Computed values

| formula | symmetry | method | E_form [eV/atom] |
|---|---|---|---|
| Ga3PtTi2 | P6_3/mmc | r2SCAN | -0.6 |
| C6H17GeN3S3 | P-1 | r2SCAN+rVV10 | -0.2 |
| Fe5Ti4Hf | P4/mmm | r2SCAN | -0.2 |
| Pd2CoSc4 | R-3m | r2SCAN | -0.6 |
| BiCa2Li2Sb | P-6m2 | r2SCAN+rVV10 | -1.0 |
| C13H17NO | P2_1 | r2SCAN+rVV10 | -0.2 |
| CrCuKCl6 | C2 | r2SCAN+U+rVV10 | -1.4 |
| PtBa5 | Pmma | r2SCAN | -0.3 |
| ScMn3C | Pm-3m | r2SCAN | -0.1 |
| Ni3CoSc2Si4 | P-4m2 | r2SCAN | -0.8 |
| C3H6NO5PZn | P2_1/c | r2SCAN+rVV10 | -1.0 |
| Mo3As7 | Im-3m | r2SCAN | -0.2 |